Calculated properties

Formula, Symmetry, Case, Functional, Remark, Result
MgTi, Cmme, -, GGA-PBEsol, -, mean density of states in a window of roughly ±0.2 eV centred on EF 0.590 states/eV per atom; Fermi-surface average of vF 3.024 10⁵ m/s; direction-averaged ωp 3.539 eV; (ρλ)_avg over directions 19.16 10⁻¹⁶ Ω m²
Hf2ZrNi, P4/mmm, -, rSCAN, -, mean density of states in a window of roughly ±0.2 eV centred on EF 0.855 states/eV per atom; Fermi-surface average of vF 3.228 10⁵ m/s
nickel disilicide (NiSi2), Fm-3m, under +2.25% shear between [110] and [001], HISS, -, mean density of states in a window of roughly ±0.2 eV centred on EF 0.221 states/eV per atom; Fermi-surface average of vF 7.648 10⁵ m/s; strain energy Es 0.852 meV atom⁻¹; τ 1.635 GPa
BiIn2S, R-3m, -, optB86b-vdW, -, mean density of states in a window of roughly ±0.2 eV centred on EF 0.553 states/eV per atom; Fermi-surface average of vF 7.182 10⁵ m/s
CaCu2As2, P-3m1, -, LDA, -, mean density of states in a window of roughly ±0.2 eV centred on EF 0.592 states/eV per atom
NiV, P2_1/m, -, GGA-PBEsol, -, mean density of states in a window of roughly ±0.2 eV centred on EF 1.221 states/eV per atom; Fermi-surface average of vF 2.493 10⁵ m/s; polycrystalline shear modulus in the Voigt-Reuss-Hill approximation 93.69 GPa; Young's modulus (Voigt–Reuss–Hill average) 247.0 GPa; polycrystalline Poisson's ratio ν (Hill average) 0.318; longitudinal acoustic velocity (polycrystalline average) 6.655 km s⁻¹
NbReSSe3, P3m1, -, rVV10, -, mean density of states in a window of roughly ±0.2 eV centred on EF 0.773 states/eV per atom; spin polarization near EF 7.71 %; polycrystalline shear modulus in the Voigt-Reuss-Hill approximation 21.40 GPa; Young's modulus (Voigt–Reuss–Hill average) 56.16 GPa; stiffness matrix element C11 112.0 GPa; stiffness matrix element C12 61.67 GPa
AgVZr, P4/nmm, -, SG4, -, mean density of states in a window of roughly ±0.2 eV centred on EF 0.861 states/eV per atom
AlCu2Ni2, I4/mmm, biaxially strained by -2% in the (001) plane, OFR2, -, mean density of states in a window of roughly ±0.2 eV centred on EF 0.411 states/eV per atom
Sc3Pd2Ni, P4/mmm, -2% uniaxial strain along [110], optB88-vdW, -, "mean density of states in a window of roughly ±0.2 eV centred on EF 0.649 states/eV per atom; σ (uniaxial, tension positive) -2.298 GPa"
BaLaO6Zr2, P4/mmm, -, r²SCAN, -, mean density of states in a window of roughly ±0.2 eV centred on EF 0.382 states/eV per atom
LaBr2, R3m, +1.2% biaxial strain in the (0001) plane, LDA, "doubtful: the average over energy may be far from the value at the Fermi level itself, and can even change the other way", mean density of states in a window of roughly ±0.2 eV centred on EF 1.515 states/eV per atom
C3Ta5Ti, R3, -, GGA-PBEsol, -, mean density of states in a window of roughly ±0.2 eV centred on EF 0.530 states/eV per atom; polycrystalline shear modulus in the Voigt-Reuss-Hill approximation 93.41 GPa; Young's modulus (Voigt–Reuss–Hill average) 249.1 GPa; stiffness matrix element C11 484.7 GPa; stiffness matrix element C12 137.1 GPa; stiffness matrix element C13 123.8 GPa
Ta2Pt3, I4/mmm, -, HSE, -, mean density of states in a window of roughly ±0.2 eV centred on EF 0.561 states/eV per atom
CaRh2GaSi, I4mm, -, optB88-vdW, -, mean density of states in a window of roughly ±0.2 eV centred on EF 0.422 states/eV per atom
NbRh, P4/mmm, +0.8% biaxial strain in the (100) plane, SCAN, -, mean density of states in a window of roughly ±0.2 eV centred on EF 0.779 states/eV per atom; Fermi-surface average of vF 6.363 10⁵ m/s; strain energy Es 2.521 meV atom⁻¹; mean in-plane stress σ∥ (positive = tensile) 4.008 GPa